RPBE run on a Si dangling bond (backed by two C and one O) near the interface of SiO2 on 3C-SiC(001), 0.8 Å into the 3C-SiC from interface 1, total charge 0, reaction: Si• + H2 → Si-H + H (remark: one path at one site in one model; the reactants have a lower arrangement; no saddle lies above both ends; the same calculation in HSE06 missed its lab check) finished: forward activation energy = 0.87 eV